DFT results

r2SCAN run on amorphous-phase Ga2O3, O atom (bonded to 3 Ga at 1.83 to 2.11 Å), pristine structure from quench run 2 (remark: such values missed their lab check; a learned potential made the glass) finished: oxygen-17 quadrupolar coupling C_Q = -3.98 MHz, η (EFG) = 0.52
LAK with a full core hole on r2SCAN geometries run on amorphous In-Ga-Zn oxide (In:Ga:Zn = 1:2:1), O atom (neighbours Ga at 1.82 Å (which has 4 O), In at 2.06 Å (4 O), In at 2.24 Å (5 O); 3.21 Å from the defect) at an O vacancy (charge +2; the missing O was bonded to 2 Ga and 1 Zn; nearest metals Zn at 2.1 Å, Ga at 2.7 Å, Ga at 2.9 Å, Ga at 3.3 Å and Ga at 3.3 Å) (remark: such values missed their lab check; a learned potential made the glass; includes a lasting rearrangement of the glass) finished: oxygen K-edge absorption threshold shift ΔE relative to the same atom in the absence of the defect = -0.58 eV, shift of the intensity-weighted mean energy of the O K-edge absorption vs. the same atom with the defect absent = 0.41 eV